Simulation summary

- TaNb2V3N6 [Amm2]: WC (remark: doubtful: it includes the strain energy of another functional's geometry) ΔE_mix vs. P-62m TaNb5N6 and P-62m TaV5N6 22.34 meV atom⁻¹